[mBEEF] AgAl₅(101̄0) surface (space group P3̄m1), 5.0 Å film: workfunction = 4.32 eV
[HSEsol] CaYPt₂(110) surface (space group Fm3̄m), 9.7 Å film: workfunction = 3.14 eV
[HSE06] Cs2RbMg12As9 (space group Cmmm): average bond length from Rb to its 20 closest atoms = 4.196 Å
[HSE06] RhPd₄ (space group R3̄m), neutral V_Pd (next to 12 Pd), 35-atom cell: density of states N(E) averaged over approximately E_F ± 0.4 eV = 1.137 states/eV per atom
[LDA+U] nickel oxide (NiO) (space group Fm3̄m) (remark: not the ground state): theoretical maximum gap around the Fermi energy = 1.562 eV, theoretical energy gap between occupied and unoccupied states = 1.562 eV [experiment: band gap 4.2 eV (probably optical gap)]
[SevenNet-l3i5 (machine-learned potential)] LiSbO₂ (space group P2₁/m): bulk elastic modulus = 8 GPa
[HSE06] ordered CdSe₀.₂Te₀.₈ (space group I4̄m2), P_Te (site 2 of 2), 1 in 12: theoretical energy gap between occupied and unoccupied states = 0.000 eV
[r²SCAN] HfTi2N3 (space group P4/nmm), O substituting for N (next to 6 Ti), 1 in 24: lattice parameter along the a axis = 3.082 Å, lattice parameter c = 13.05 Å, average bond length at the dopant site (6 nearest neighbors) = 2.251 Å, ΔV/V (per-atom volumes) = 0.188 %